1. ZrGa2 on AlGaSb2(001): r²SCAN interface energy 0.95 J/m²
2. Ti3Ga on O-terminated diamond(111): r²SCAN interface energy -6.54 J/m²
3. TiNi2Ga on BAs(110): r²SCAN interface energy 1.15 J/m²
4. TaSi2 on Si(001), with segregated F: r²SCAN interface energy 0.99 J/m²
5. WN on diamond(110): r²SCAN interface energy 2.83 J/m²
6. LaCu2 on InP(110): r²SCAN interface energy -1.31 J/m²
7. Hf2Ni on AlGaN2(000-1): r²SCAN interface energy -1.25 J/m²
8. Pt on BAs(110): r²SCAN interface energy -0.07 J/m²
9. TaPd2 on ZnTe(001): r²SCAN interface energy 0.95 J/m²
10. HfPt3 on ZnO(0001): r²SCAN interface energy 0.87 J/m²
11. Sc3Si5 on Si(111), with segregated S: r²SCAN interface energy 0.29 J/m²
12. AuPb3 on SiGe(001): r²SCAN interface energy 0.72 J/m²
13. AuZn on GaN(000-1): r²SCAN interface energy 1.11 J/m²
14. YZn on ZnSe(110): r²SCAN interface energy -1.15 J/m²
15. Y2C on 6H-SiC(000-1): r²SCAN interface energy 0.83 J/m²
16. Hf2Cu on AlGaSb2(001): r²SCAN interface energy 0.06 J/m²